Calculated properties

Formula; Symmetry; System; Theory; Volume [Å³/atom]
CdB₂ZrO₆; R3̄, rhombohedral; -1% biaxial strain in the (0001) plane; DFT-PBEsol; 11
Hf₃Si₃C₄Ge₂; P3m1, trigonal; -; rev-vdW-DF2; 16